{"formula": "BeMnPaO5", "sg": "C2/c", "xc": "r2SCAN+U", "electron mass (at 19° from the normal to the bc plane) [m_e]": 2.6, "electron mass (at 19° from c) [m_e]": 4.5, "electron mass (along b) [m_e]": 7.3}
{"formula": "Ag3 Cl4 Na1", "sg": "I-42m", "xc": "r2SCAN+rVV10", "electron mass (in the ab plane) [m_e]": 0.30, "electron mass (along c) [m_e]": 0.41}
{"formula": "Ag1 I4 Pu1", "sg": "P2/m", "xc": "r2SCAN+rVV10", "electron mass (along b) [m_e]": 45}
{"formula": "Ba2La2NiTe2O12", "sg": "R-3", "xc": "r2SCAN+U", "electron mass (in the ab plane) [m_e]": 1.6, "electron mass (along c) [m_e]": 11}
{"formula": "Ca1 O6 Ru1 V1", "sg": "P-31c", "xc": "r2SCAN", "electron mass (in the ab plane) [m_e]": 5.6, "electron mass (along c) [m_e]": 29}
{"formula": "CaY2Se4", "sg": "P2/m", "xc": "r2SCAN+rVV10", "electron mass (along b) [m_e]": 0.29, "electron mass (along [101]) [m_e]": 0.33, "electron mass (along [10−1]) [m_e]": 2.9}
{"formula": "O5 Ra1 V2", "sg": "Pmmn", "xc": "r2SCAN+U", "electron mass (along a) [m_e]": 1.1}
{"formula": "Ba2In2O5 (barium indate)", "sg": "Pmm2", "xc": "r2SCAN", "electron mass (along b) [m_e]": 0.25, "electron mass (along a) [m_e]": 0.25, "electron mass (along c) [m_e]": 0.30}
{"formula": "Br6 Cd1 Sn1 Tl2", "sg": "R3", "xc": "r2SCAN+rVV10", "electron mass (in the ab plane) [m_e]": 0.39, "electron mass (along c) [m_e]": 0.40}
{"formula": "C16H6CoN10", "sg": "P21/c", "xc": "r2SCAN+rVV10", "electron mass (at 7° from c) [m_e]": 9.8, "electron mass (at 7° from the normal to the bc plane) [m_e]": 46}
{"formula": "C2 Co3 O10 Se2", "sg": "C2/m", "xc": "r2SCAN+U", "electron mass (at 10° from the normal to the ab plane) [m_e]": 1.8, "electron mass (at 10° from a) [m_e]": 2.8, "electron mass (along b) [m_e]": 5.3}
{"formula": "K1 Sc1 Se4", "sg": "P4/nbm", "xc": "r2SCAN+rVV10", "electron mass (in the ab plane) [m_e]": 0.45, "electron mass (along c) [m_e]": 7.3}
{"formula": "Fe1 Mn1 O4 Si1", "sg": "Pnma", "xc": "r2SCAN+U", "electron mass (along b) [m_e]": 1.1, "electron mass (along c) [m_e]": 1.9, "electron mass (along a) [m_e]": 3.7}
{"formula": "C4H4N2O2", "sg": "Pbca", "xc": "r2SCAN+rVV10", "electron mass (along c) [m_e]": 2.0, "electron mass (along b) [m_e]": 2.2, "electron mass (along a) [m_e]": 3.6}
{"formula": "C24H32N2O4", "sg": "P-1", "xc": "r2SCAN+rVV10", "electron mass (at 8° from [111]) [m_e]": 15, "electron mass (at 22° from a) [m_e]": 19, "electron mass (at 24° from [01−1]) [m_e]": 47}
{"formula": "Al3 C3 Er1", "sg": "P6_3/mmc", "xc": "r2SCAN", "electron mass (in the ab plane) [m_e]": 0.26, "electron mass (along c) [m_e]": 0.60}